Computed values

[GGA-PBE] NbCrO2S2 in Cmmm: V/N = 14 Å^3/atom